DFT results

Cu3MnSe2S2 (C2, no. 5)
functional: r2SCAN meta-GGA
largest phonon frequency in the Brillouin zone: 345 cm⁻¹
centroid of the phonon DOS: 171 cm⁻¹
TD derived from the average phonon frequency: 328 K
width of the largest phonon bandgap: 36 cm⁻¹
vibrational energy at 0 K: 31.8 meV per atom
specific heat capacity at constant volume cV (T = 298 K): 0.398 J/g·K

BaGa2As2 (P2_1/c, no. 14)
functional: r2SCAN+rVV10
largest phonon frequency in the Brillouin zone: 257 cm⁻¹
centroid of the phonon DOS: 141 cm⁻¹
TD derived from the average phonon frequency: 270 K
width of the largest phonon bandgap: 12 cm⁻¹
vibrational energy at 0 K: 26.2 meV per atom
specific heat capacity at constant volume cV (T = 298 K): 0.279 J/g·K